Task: estimate the DFT-r2SCAN result for layered hexagonal (held flat) GaN with Be on 16.7% of the cation sites and Ge on 16.7% of the cation sites (stress-free, one quasi-random Ga32Be8Ge8N48 cell) (remark: not checked against measurements).
Answer: energy relative to the wurtzite-type (B4) structure 470.1 meV per formula unit

Task: estimate the r2SCAN molecular dynamics result for one impact of a neutral 75 eV Ar atom on fluorinated monoclinic HfO2(-111), with 18.3 F per nm² (incident along the normal, aimed at a point 0.1 Å from the highest Hf atom, on a line that passes 0.54 Å from F 1.8 Å above the top and 0.10 Å from Hf at the top, slab at 0 K, depths below the host's highest atom, negative above it) (remark: one trajectory, not a mean).
Answer: increase in potential energy at t = 20.7 fs 12.39 eV, increase in potential energy at t = 27.9 fs 29.75 eV, increase in potential energy at t = 50.5 fs 22.16 eV, increase in potential energy at t = 70.8 fs 24.88 eV, increase in potential energy at t = 92.3 fs 25.26 eV and increase in potential energy at t = 113.7 fs 28.31 eV

Task: estimate the LAK on r2SCAN geometries result for an In atom (bonded to 5 O; to 6 O without the defect; 2.39 Å from the defect) at an O vacancy (charge 0; the missing O was bonded to 2 In and 2 Zn; nearest metals In at 1.7 Å, Zn at 1.7 Å, In at 2.4 Å, Zn at 2.7 Å and Zn at 3.1 Å) in amorphous InGaZnO_x (In/Ga/Zn molar ratio 5/1/6) (remark: such values missed their lab check, which had only other elements; a learned potential made the glass; the sign means little, as η is near 1).
Answer: ¹¹⁵In quadrupolar coupling constant C_Q 177 MHz

Task: estimate the r2SCAN+rVV10 result for Pt(MeCp)Me3 adsorbed on GaN(0001), with OH on three in four of the top Ga atoms and H2O on the rest (coverage 0.95 × 10¹⁴ cm⁻², molecular state) (remark: the slab has an unscreened polarization field; the surface is metastable, as it has a lower form).
Answer: smallest interatomic distance between non-bonded adsorbate H and surface H atoms 1.99 Å and largest Pt-C bond length change upon adsorption -0.015 Å

Q: What does optB88-vdW//rev-vdW-DF2 give for Rh(CH2CHCH2)2 adsorbed on Rh(111) precovered with 3.8 N per nm² (1.57 nm² cell) (remark: the same calculation in rev-vdW-DF2 missed its lab check on clean surfaces)?
A: The formation energy (reference species: Rh(s), CH₄(g), H₂(g)) is 5.05 eV.

Q: What does PBEsol ΔSCF on HSE06 geometries give for an N atom (bonded to 1 Al at 1.89 Å and 3 Ga at 1.93 to 1.98 Å; 3.9 Å from the defect's centre; 1.4 Å into the Al0.25Ga0.75N from the interface at the metal face (0001) of Al0.25Ga0.75N) at interstitial H (charge -1; 2.6 Å into the Al0.25Ga0.75N from the interface at the metal face (0001) of Al0.25Ga0.75N) in a stack of Si₃N₄ on the polar planes of Al₀.₂₅Ga₀.₇₅N (remark: atoms' shifts narrowly missed their lab check; one small model of the interface)?
A: The N 1s CLS vs. the mean BE in the defect-free Al₀.₂₅Ga₀.₇₅N interior is -0.45 eV, the ΔE_init(N 1s) relative to the mean binding energy inside defect-free Al₀.₂₅Ga₀.₇₅N is -0.49 eV and the contribution of final-state effects to the nitrogen 1s XPS peak shift from the mean position inside the Al₀.₂₅Ga₀.₇₅N without the defect is 0.04 eV.

Q: What does rev-vdW-DF2//r2SCAN+rVV10 give for the reaction O-Mg(C5H5)* + O3 → O-Mg(C5H5O3)* (oxidant's insertion; following O-H* + MgCp2 → O-Mg(C5H5)* + CpH; the grafted Mg is bonded to one O and two OH of the surface) on hydroxylated MgO(111), with 13.1 bridging OH per nm² (0.91 nm² cell) (remark: not checked against measurements)?
A: The reaction energy relative to the separated reactants is -1.10 eV.

Q: What does DFT-r2SCAN give for an O atom (bonded to 2 In and 1 Ga; 2.51 Å from the defect) at an O vacancy (charge +2; the missing O was bonded to 2 In and 1 Zn; nearest metals Zn at 1.9 Å, In at 1.9 Å, In at 2.3 Å, In at 3.1 Å and In at 3.2 Å) in amorphous InGaZnO_x (In/Ga/Zn molar ratio 4/1/1) (remark: such values missed their lab check; a learned potential made the glass)?
A: The C_Q(¹⁷O) is 5.25 MHz and the η (EFG) is 0.48.

Q: What does DFT-r2SCAN give for a Pt atom occupying a Pb lattice site (Pt(Pb)) in PZT 50/50 (Pb₂ZrTiO₆) in R3m (at the 3a Wyckoff position with 9 O nearest neighbours, average distance 2.77 Å) (remark: the spin is unsure)?
A: The number of unpaired electrons (q = +4) is 2, the number of unpaired electrons (q = +3) is 1, the number of unpaired electrons (q = +2) is 0.0, the number of unpaired electrons (q = 0) is 0.0, the on-site magnetic moment of Pt in the +4 charge state, integrated over the PAW sphere is 0.62 μ_B and the on-site magnetic moment of Pt in the +3 charge state, integrated over the PAW sphere is 0.36 μ_B.

Q: What does DFT-PBEsol give for Ga diffusion along the [12̄10] symmetric tilt boundary with a (101̄2) boundary plane in hcp Ru (remark: the same calculation in r2SCAN missed its lab check)?
A: The Q along [12̄10] (formation + migration) is 3.70 eV and the Q along [101̄1̄] (formation + migration) is 4.13 eV.

Task: estimate the DD-PBE0 on HSE06 geometries result for a Mo atom occupying a Zr lattice site (Mo(Zr)) in monoclinic zirconia in P2₁/c (charge +1, spin 1/2, about C1 symmetry, nucleus: O with 1 Mo at 1.88 Å and 2 Zr at 2.20 to 2.22 Å, 1.88 Å from the atom with the most spin).
Answer: ¹⁷O isotropic hyperfine coupling constant 3.05 MHz, anisotropic ¹⁷O hyperfine coupling constant b (A∥ = a + 2b) -7.86 MHz, ¹⁷O nuclear quadrupole coupling e²Qq/h 3.20 MHz and atomic spin population (Voronoi partitioning) 0.028 electrons

Q: What does r2SCAN+rVV10 give for S-adsorbed NiSi(010) (7.1 atoms/nm² on the bare surface, Pnma setting with b shortest) (1.13 nm² surface cell) (remark: a rebuilt layer, which a real surface needn't reach; the starting surface has a lower form)?
A: The number of cleaved back bonds in the supercell is 6.